DFT results

Formula & Space group & Method & Average Bader volume of Th [Å3] & Average Bader volume of Ru [Å3] & Average Bader volume of Si [Å3] \\
\hline
ThRuSi₃ & I4mm, No. 107 & r2SCAN & 21.1 & 20.4 & 15.6 \\